First-principles data

Y2MnTe7 [Cmcm, orthorhombic] by r²SCAN+rVV10 -> optical transmission window width above the lowest-energy plasmon 0.00 eV, width of the photon-energy range with indefinite permittivity 1.77 eV, C* 26, L* value 63, CIELAB red–green component 26, b* 0.0
LiMg4Cu4Ge4 [Pmm2, orthorhombic] by r²SCAN+rVV10 -> optical transmission window width above the lowest-energy plasmon 0.00 eV, width of the photon-energy range with indefinite permittivity 0.00 eV, C* 19, L* value 64, CIELAB red–green component -7, b* -18
Mg13GeO12 [P4/nmm] by r²SCAN -> optical transmission window width above the lowest-energy plasmon 0.18 eV, width of the photon-energy range with indefinite permittivity 1.50 eV, C* 22, L* value 60, CIELAB red–green component -16, b* -15
WO2F [P3_121, trigonal] by r²SCAN -> optical transmission window width above the lowest-energy plasmon 1.60 eV, width of the photon-energy range with indefinite permittivity 0.00 eV, C* 49, L* value 80, CIELAB red–green component -5, b* 49
Mg4ZrN3 [R-3m, rhombohedral] by r²SCAN -> optical transmission window width above the lowest-energy plasmon 0.00 eV, width of the photon-energy range with indefinite permittivity 0.65 eV, C* 26, L* value 54, CIELAB red–green component 26, b* 4
half-Heusler MnPtSb by r²SCAN -> optical transmission window width above the lowest-energy plasmon 0.00 eV, width of the photon-energy range with indefinite permittivity 0.00 eV, C* 10, L* value 64, CIELAB red–green component -5, b* -8
Sc3HfTiN5 [R3m, rhombohedral] by r²SCAN -> optical transmission window width above the lowest-energy plasmon 0.00 eV, width of the photon-energy range with indefinite permittivity 0.00 eV, C* 37, L* value 46, CIELAB red–green component 37, b* 2
HfSBr [R3m] by r²SCAN+rVV10 -> optical transmission window width above the lowest-energy plasmon 1.03 eV, width of the photon-energy range with indefinite permittivity 0.33 eV, C* 5, L* value 59, CIELAB red–green component -3, b* -4
Cu3GaS4 [P222_1, orthorhombic] by r²SCAN -> optical transmission window width above the lowest-energy plasmon 0.61 eV, width of the photon-energy range with indefinite permittivity 0.00 eV, C* 22, L* value 31, CIELAB red–green component -2, b* -22
Mg5SiO4 [R-3m, rhombohedral] by r²SCAN -> optical transmission window width above the lowest-energy plasmon 0.27 eV, width of the photon-energy range with indefinite permittivity 1.16 eV, C* 27, L* value 76, CIELAB red–green component -7, b* 27
Ca2Nd2O3N [R-3m, rhombohedral] by r²SCAN -> optical transmission window width above the lowest-energy plasmon 1.15 eV, width of the photon-energy range with indefinite permittivity 1.28 eV, C* 25, L* value 62, CIELAB red–green component 6, b* 25
In3GeO6 [Ia-3, cubic] by r²SCAN+rVV10 -> optical transmission window width above the lowest-energy plasmon 2.97 eV, width of the photon-energy range with indefinite permittivity 0.00 eV, C* 20, L* value 16, CIELAB red–green component 8, b* -18
CaY3BiSe3 [Pm-3m, cubic] by r²SCAN+rVV10 -> optical transmission window width above the lowest-energy plasmon 0.00 eV, width of the photon-energy range with indefinite permittivity 0.00 eV, C* 16, L* value 44, CIELAB red–green component -3, b* -16
Ga6ON5 [P3m1] by r²SCAN -> optical transmission window width above the lowest-energy plasmon 0.00 eV, width of the photon-energy range with indefinite permittivity 0.10 eV, C* 16, L* value 47, CIELAB red–green component 8, b* 14
Mg8Pd9Sn8 [F-43m] by r²SCAN -> optical transmission window width above the lowest-energy plasmon 0.00 eV, width of the photon-energy range with indefinite permittivity 0.00 eV, C* 54, L* value 90, CIELAB red–green component -10, b* 53
Tb3PSe2 [Immm, orthorhombic] by r²SCAN -> optical transmission window width above the lowest-energy plasmon 0.30 eV, width of the photon-energy range with indefinite permittivity 0.00 eV, C* 33, L* value 46, CIELAB red–green component 33, b* -4
Li2PtAl3O6 [P63/mmc] by r²SCAN -> optical transmission window width above the lowest-energy plasmon 0.00 eV, width of the photon-energy range with indefinite permittivity 1.17 eV, C* 8, L* value 42, CIELAB red–green component 1, b* -8
Ca2Y4Te5Cl2 [R-3m] by r²SCAN+rVV10 -> optical transmission window width above the lowest-energy plasmon 0.00 eV, width of the photon-energy range with indefinite permittivity 0.31 eV, C* 16, L* value 43, CIELAB red–green component 14, b* 6
Na2TlW2Mo2O12 [P-4m2, tetragonal] by r²SCAN -> optical transmission window width above the lowest-energy plasmon 0.00 eV, width of the photon-energy range with indefinite permittivity 0.00 eV, C* 23, L* value 41, CIELAB red–green component 22, b* 7
Sc4NbN5 [I4/m, tetragonal] by r²SCAN -> optical transmission window width above the lowest-energy plasmon 0.00 eV, width of the photon-energy range with indefinite permittivity 0.00 eV, C* 17, L* value 49, CIELAB red–green component 17, b* 3
KTaO2F [P3_121, trigonal] by r²SCAN -> optical transmission window width above the lowest-energy plasmon 2.93 eV, width of the photon-energy range with indefinite permittivity 0.00 eV, C* 64, L* value 72, CIELAB red–green component 4, b* 64
Mg2PdAgGeSb [I212121] by r²SCAN+rVV10 -> optical transmission window width above the lowest-energy plasmon 0.00 eV, width of the photon-energy range with indefinite permittivity 0.00 eV, C* 47, L* value 55, CIELAB red–green component 44, b* -15
Mg5Hf9N14 [C2/m, monoclinic] by r²SCAN -> optical transmission window width above the lowest-energy plasmon 0.00 eV, width of the photon-energy range with indefinite permittivity 0.00 eV, C* 31, L* value 33, CIELAB red–green component 25, b* -17
Ca2YS3 [P-3m1, trigonal] by r²SCAN+rVV10 -> optical transmission window width above the lowest-energy plasmon 1.84 eV, width of the photon-energy range with indefinite permittivity 0.59 eV, C* 35, L* value 31, CIELAB red–green component 34, b* -6
Li13Mg3Pd5Ge5Te3 [R3m, rhombohedral] by r²SCAN+rVV10 -> optical transmission window width above the lowest-energy plasmon 0.00 eV, width of the photon-energy range with indefinite permittivity 0.19 eV, C* 41, L* value 46, CIELAB red–green component 39, b* -11
ordered Na0.5Li1.5CuSn [P-4m2, tetragonal] by r²SCAN -> optical transmission window width above the lowest-energy plasmon 0.41 eV, width of the photon-energy range with indefinite permittivity 0.00 eV, C* 63, L* value 51, CIELAB red–green component 59, b* -21
YW2O6 [Pmc21] by r²SCAN -> optical transmission window width above the lowest-energy plasmon 1.76 eV, width of the photon-energy range with indefinite permittivity 0.36 eV, C* 24, L* value 88, CIELAB red–green component -7, b* 23
Ca4YO5 [I4/m, tetragonal] by r²SCAN -> optical transmission window width above the lowest-energy plasmon 3.45 eV, width of the photon-energy range with indefinite permittivity 0.00 eV, C* 65, L* value 33, CIELAB red–green component 57, b* 30
LiCu2Si [Fm-3m] by r²SCAN -> optical transmission window width above the lowest-energy plasmon 0.00 eV, width of the photon-energy range with indefinite permittivity 0.00 eV, C* 45, L* value 56, CIELAB red–green component 40, b* -21
Sr2LaO3 [C2/m, monoclinic] by r²SCAN+rVV10 -> optical transmission window width above the lowest-energy plasmon 0.69 eV, width of the photon-energy range with indefinite permittivity 0.00 eV, C* 62, L* value 52, CIELAB red–green component 40, b* 48
In3Ta2O6 [C2/m, monoclinic] by r²SCAN+rVV10 -> optical transmission window width above the lowest-energy plasmon 0.26 eV, width of the photon-energy range with indefinite permittivity 3.00 eV, C* 6, L* value 80, CIELAB red–green component 2, b* 6
Sc2Hf5N8 [Immm, orthorhombic] by r²SCAN -> optical transmission window width above the lowest-energy plasmon 0.00 eV, width of the photon-energy range with indefinite permittivity 0.00 eV, C* 23, L* value 40, CIELAB red–green component 11, b* -20